[LAK on r2SCAN geometries] amorphous InGaZnO₄ cooled from the melt at 3 K/ps, O atom (neighbours In at 2.08 Å (which has 5 O), In at 2.10 Å (4 O), In at 2.17 Å (6 O); 2.85 Å from the defect) at an O vacancy (charge 0; the missing O was bonded to 1 In, 1 Ga and 2 Zn; nearest metals Ga at 1.7 Å, Zn at 1.7 Å, In at 2.6 Å, Zn at 2.8 Å and Ga at 3.7 Å) (remark: such values missed their lab check; a learned potential made the glass): quadrupole coupling C_Q of ¹⁷O = 3.70 MHz, field-gradient asymmetry η = 0.07